{"formula": "InGa4As5", "sg": "R3m", "case": "-0.8% uniaxial strain along [1-100]", "xc": "PBE", "computed E_g [eV]": 0.00, "lab value": "Ga0.8In0.2As (alloy, F-43m): band gap = 1.13 eV (film, 300 K, direct, epitaxial single crystal on (100) GaAs, n = 1e17 to 1e18 cm-3, electroreflectance)"}
{"formula": "OsSi", "sg": "#194", "case": "started as wurtzite", "xc": "LDA", "ΔE_f [eV/atom]": 0.53, "lab value": "OsSi (P213): formation enthalpy = -65.2 kJ/mol (298 K)"}
{"formula": "SnSiO4", "sg": "P21", "case": "+5.4% shear strain between [100] and [010]", "xc": "PBEsol", "E_strain [meV atom⁻¹]": 2.552, "shearing stress (τ) [GPa]": 1.021}
{"formula": "Na2AuSn", "sg": "F-43m", "xc": "r²SCAN", "crystallographic density D_x [g/cm3]": 7.114, "average nearest-neighbor distance [Å]": 3.015, "unit cell dimension a [Å]": 6.964, "mean Na-site bond distance (CN = 8) [Å]": 3.015}